crystal  symmetry  functional  result
SrTeSe3  Pnma, #62  r2SCAN+rVV10  Bader volume averaged over Sr sites 19.4 Å³; Bader volume averaged over Te sites 22.8 Å³; Bader volume averaged over Se sites 30.8 Å³
RbK2UBr6 (rubidium potassium uranium bromide)  R3, #146  r2SCAN+U  Bader volume averaged over Rb sites 29.6 Å³; Bader volume averaged over K sites 22.8 Å³; Bader volume averaged over U sites 23.2 Å³; Bader volume averaged over Br sites 46.2 Å³
C16H9NO6  Pc, #7  r2SCAN+rVV10  Bader volume averaged over C sites 9.7 Å³; Bader volume averaged over H sites 5.6 Å³; Bader volume averaged over O sites 16.1 Å³; Bader volume averaged over N sites 6.8 Å³
NbNi12Sb3  P4/mmm  r2SCAN  Bader volume averaged over Nb sites 12.2 Å³; Bader volume averaged over Ni sites 11.5 Å³; Bader volume averaged over Sb sites 16.5 Å³
intermetallic FeCoGa2  I4/mmm, #139  r2SCAN  Bader volume averaged over Fe sites 11.8 Å³; Bader volume averaged over Co sites 12.4 Å³; Bader volume averaged over Ga sites 12.3 Å³
intermetallic ScHf3  P63/mmc, #194  r2SCAN  Bader volume averaged over Sc sites 12.6 Å³; Bader volume averaged over Hf sites 26.0 Å³
Ce2BiH3 (cerium bismuth hydride)  C2/m, #12  r2SCAN  Bader volume averaged over Ce sites 21.5 Å³; Bader volume averaged over Bi sites 41.0 Å³; Bader volume averaged over H sites 8.9 Å³
RbCr3Se3 (rubidium chromium selenide)  P63/m, #176  r2SCAN  Bader volume averaged over Rb sites 28.5 Å³; Bader volume averaged over Cr sites 13.4 Å³; Bader volume averaged over Se sites 34.0 Å³
intermetallic V8W  I4/mmm, #139  r2SCAN  Bader volume averaged over V sites 12.9 Å³; Bader volume averaged over W sites 20.3 Å³
intermetallic SrCoPdAl5  Imm2, #44  r2SCAN  Bader volume averaged over Sr sites 18.9 Å³; Bader volume averaged over Co sites 31.4 Å³; Bader volume averaged over Pd sites 34.0 Å³; Bader volume averaged over Al sites 12.2 Å³
intermetallic Mg15Sn  P-6m2, #187  r2SCAN  Bader volume averaged over Mg sites 16.0 Å³; Bader volume averaged over Sn sites 53.6 Å³
Sr2ZrWO6 (strontium zirconium tungsten oxide)  P-1, #2  r2SCAN+U  Bader volume averaged over Sr sites 16.3 Å³; Bader volume averaged over Zr sites 9.8 Å³; Bader volume averaged over W sites 10.8 Å³; Bader volume averaged over O sites 13.5 Å³
FeSb(P2O7)2  Pna21, #33  r2SCAN+U  Bader volume averaged over Fe sites 7.6 Å³; Bader volume averaged over Sb sites 8.4 Å³; Bader volume averaged over P sites 2.8 Å³; Bader volume averaged over O sites 15.7 Å³
SiAs  Cmc21  r2SCAN+rVV10  Bader volume averaged over Si sites 15.1 Å³; Bader volume averaged over As sites 30.9 Å³
intermetallic WMo2Cr  P4/mmm, #123  r2SCAN  Bader volume averaged over W sites 16.3 Å³; Bader volume averaged over Mo sites 15.6 Å³; Bader volume averaged over Cr sites 11.7 Å³
Fr3SiSe3  C2/m, #12  r2SCAN+rVV10  Bader volume averaged over Fr sites 44.2 Å³; Bader volume averaged over Si sites 11.9 Å³; Bader volume averaged over Se sites 42.3 Å³